First-principles data

Formula; Space group; System; Theory; Defect formation energy at mid-gap under the most favorable growth conditions [eV]
As16S17; P1, no. 1; vanadium dopant on an arsenic site; the study of a defect (r²SCAN+rVV10, against HSE06's band edges); 1.43
MgTe; F-43m, no. 216; copper dopant on a magnesium site; the study of a defect (r²SCAN+rVV10, against HSE06's band edges); 0.40